Simulation summary

## Ba2CaV2O8 (No. 166)
DFT (r2SCAN) results
remark: doubtful
hole mass (harmonic mean over directions): 3.113 m_e

## BiAg2GaS4 (No. 82)
r2SCAN+D3(BJ)-ATM results
hole mass (harmonic mean over directions): 0.730 m_e

## ordered In0.75Ga0.25Te0.25Se0.25S0.5 (No. 8)
PBEsol+D3(BJ) results
hole mass (harmonic mean over directions): 0.161 m_e
energy of mixing from Ga4TeSeS2 and In4TeSeS2 in the Cm structure: -0.650 meV/atom

## Cs3La2ScS6 (No. 8)
WC results
remark: doubtful
hole mass (harmonic mean over directions): 0.856 m_e